Simulation summary

SbIn3S4Te2 (Cm), -0.8% uniaxial strain along [001] by PBEsol -> calculated Eg (direct) 1.411 eV